First-principles data

β-Si3N4 in P63/m, silicon–nitrogen divacancy (V_Si–V_N), on N bonded to 3 Si at 1.74 Å on average, magnetization 1 μB per cell at charge 0 and 0 μB per cell at charge -1, not the lowest-energy form at charge 0 | DD-r2SCAN | mass-weighted displacement ΔQ between the charge states (0/-1): 0.96 amu^½ Å | largest displacement of an atom between the charge states (0/-1): 0.10 Å
monoclinic HfO2 in P21/c, Cu on Hf's site, net spin 2 μB at charge -1 and 1 μB at charge -2, in a metastable form at charge -2 | DFT (r2SCAN) (remark: the spin is unsure) | mass-weighted displacement ΔQ between the charge states (-1/-2): 1.93 amu^½ Å | largest displacement of an atom between the charge states (-1/-2): 0.14 Å
zircon-type HfSiO4, hafnium-site vacancy, overall spin moment 1 μB when the defect charge is +1, 0 μB when it is 0 | DD-r2SCAN | mass-weighted displacement ΔQ between the charge states (+1/0): 2.67 amu^½ Å | largest displacement of an atom between the charge states (+1/0): 0.17 Å
beta-Ga2O3, nitrogen-on-oxygen substitution, O site with Ga coordination number 3 and average bond distance 1.87 Å, supercell moment 0 μB for charge +1, 1 μB for charge 0 | DD-r2SCAN | mass-weighted displacement ΔQ between the charge states (+1/0): 4.28 amu^½ Å | largest displacement of an atom between the charge states (+1/0): 0.59 Å
4H-SiC, gold-on-silicon substitution, h configuration on the Si sublattice, M(q = -2) = 1 μ_B, M(q = -3) = 0 μ_B | hybrid DFT (HSE06) | mass-weighted displacement ΔQ between the charge states (-2/-3): 0.59 amu^½ Å | largest displacement of an atom between the charge states (-2/-3): 0.05 Å
diamond cubic Si in Fd-3m, Sb on Si's site next to Se on Si's site, net spin 0 μB at charge +1 and 1 μB at charge 0 | hybrid DFT (HSE06) (remark: it has rearranged away from the named sites) | mass-weighted displacement ΔQ between the charge states (+1/0): 0.91 amu^½ Å | largest displacement of an atom between the charge states (+1/0): 0.09 Å
wurtzite GaN in P63mc, Si on N's site, net spin 1 μB at charge 0 and 0 μB at charge -1 | HISS | mass-weighted displacement ΔQ between the charge states (0/-1): 1.48 amu^½ Å | largest displacement of an atom between the charge states (0/-1): 0.09 Å
α-Al2O3, rhodium-on-aluminum substitution, overall spin moment 0 μB when the defect charge is 0, 1 μB when it is -1 | HISS | mass-weighted displacement ΔQ between the charge states (0/-1): 1.56 amu^½ Å | largest displacement of an atom between the charge states (0/-1): 0.19 Å